Computed values

1. MgSeO4 in Cmcm, at 600 K: DFT-r2SCAN median mean free path of heat carriers 9.6 nm, median v$_g$ (heat carriers) 3.1 km/s, median lifetime of heat-carrying phonons 3.2 ps
2. triclinic ordered Hf$_{0.875}$Ti$_{0.125}$O$_2$ in No. 2, for T = 300 K: DFT-r2SCAN median mean free path of heat carriers 43 nm, median v$_g$ (heat carriers) 3.0 km/s, median lifetime of heat-carrying phonons 12 ps